DFT results

Formula  Case  Functional  Remark  Result
GaN  Ca_Ga–Be_i center, charge +1, C1 but nearly Cs symmetry, local vibrational mode: the 6th highest of 9 found about its light atoms, in a phonon gap  r2SCAN  further local modes may be missing  share of the mode's kinetic energy (on a nearby N, the lower in share of 2 such) 0.04
InP  O_P–Si_In center, charge +2, Cs symmetry, local vibrational mode: the 7th highest of 7 found about its light atoms, in a phonon gap  r2SCAN  the defect has a further local mode, which wasn't calculated  share of the mode's kinetic energy (on a P 2.40 Å from the defect's Si) 0.33; share of the mode's kinetic energy (on the defect's Si) 0.25; share of the mode's kinetic energy (on the defect's O) 0.14; share of the mode's kinetic energy (on an In 2.27 Å from the defect's O) 0.06; share of the mode's kinetic energy (on a P 2.32 Å from the defect's Si) 0.02; angle of the motion from a ⟨110⟩ direction (for the defect's Si) 13 degrees